Simulation summary

Formula & Symmetry & Functional & Result & expt. \\
\hline
Al1 Cu1 Li1 & P3m1 & r²SCAN & mass density 4.12 g/cm^3; E$_{coh}$ 3.26 eV/atom; total DOS at the Fermi energy 0.207 per eV per atom & - \\
B6 C1 Li1 & Immm & r²SCAN & mass density 2.50 g/cm^3; formation energy ΔE$_{cp}$ relative to the most competing phases 31 meV/atom; E$_{coh}$ 6.04 eV/atom & - \\
Ba1 Cu2 O4 & C2/m & r²SCAN & mass density 4.96 g/cm^3; E$_{coh}$ 4.43 eV/atom & - \\
Cs8 I6 Pd1 & Pm$\bar{3}$m & r2SCAN+rVV10 & mass density 4.37 g/cm^3; formation energy ΔE$_{cp}$ relative to the most competing phases 45 meV/atom; E$_{coh}$ 2.69 eV/atom & - \\
Li2CdGeSe4 & I-42m & r2SCAN+rVV10 & mass density 4.44 g/cm^3; formation energy ΔE$_{cp}$ relative to the most competing phases -16 meV/atom; E$_{coh}$ 3.30 eV/atom & Li2CdGeSe4 (orthorhombic): density = 4.357 g/cm³ (calculated from X-ray cell) \\
Fe2 H10 Mg2 Mn1 & P1 & r²SCAN & mass density 3.52 g/cm^3; formation energy ΔE$_{cp}$ relative to the most competing phases 27 meV/atom; E$_{coh}$ 2.82 eV/atom & - \\
Nd6U12Pt23 & P-3 & r²SCAN & mass density 15.18 g/cm^3; formation energy ΔE$_{cp}$ relative to the most competing phases 35 meV/atom; total DOS at the Fermi energy 1.17 per eV per atom & - \\
O16 Sb1 Sc1 Sn7 Ti3 & C2/m & r²SCAN & mass density 5.31 g/cm^3; E$_{coh}$ 5.40 eV/atom & - \\
B1 Pd6 Sn2 & Fm$\bar{3}$m & r²SCAN & mass density 10.65 g/cm^3; formation energy ΔE$_{cp}$ relative to the most competing phases 33 meV/atom; E$_{coh}$ 4.56 eV/atom; total DOS at the Fermi energy 0.44 per eV per atom & - \\
La2 Os3 Rh1 & P6$_{3}$/mmc & LDA & mass density 14.35 g/cm^3; formation energy ΔE$_{cp}$ relative to the most competing phases 87 meV/atom; total DOS at the Fermi energy 0.73 per eV per atom & - \\
BiTa29N50 & Amm2 & r²SCAN & mass density 9.91 g/cm^3; formation energy ΔE$_{cp}$ relative to the most competing phases 52 meV/atom; E$_{coh}$ 7.09 eV/atom & - \\
CaScHf2N4 & P63/mmc & r²SCAN & mass density 8.48 g/cm^3; E$_{coh}$ 6.71 eV/atom; total DOS at the Fermi energy 0.164 per eV per atom & - \\
Li1 Pd2 Ti1 & Fm$\bar{3}$m & r²SCAN & mass density 7.73 g/cm^3; formation energy ΔE$_{cp}$ relative to the most competing phases 24 meV/atom; E$_{coh}$ 4.13 eV/atom; total DOS at the Fermi energy 0.77 per eV per atom & - \\
Ir1 Mg5 Pt5 Zn1 & Imm2 & r²SCAN & mass density 12.42 g/cm^3; formation energy ΔE$_{cp}$ relative to the most competing phases 27 meV/atom; E$_{coh}$ 4.57 eV/atom; total DOS at the Fermi energy 0.27 per eV per atom & - \\
2H-silver & - & r²SCAN & mass density 10.33 g/cm^3; formation energy ΔE$_{cp}$ relative to the most competing phases 6 meV/atom; E$_{coh}$ 2.86 eV/atom; total DOS at the Fermi energy 0.27 per eV per atom & Ag (Fm-3m): cohesive energy = 284 kJ/mol; Ag (phase not stated): density = 10.5 g/cm³ (293 K, cubic) \\
LaPt & P63/mmc & GGA-PBEsol & mass density 10.80 g/cm^3; formation energy ΔE$_{cp}$ relative to the most competing phases 49 meV/atom; total DOS at the Fermi energy 0.57 per eV per atom & - \\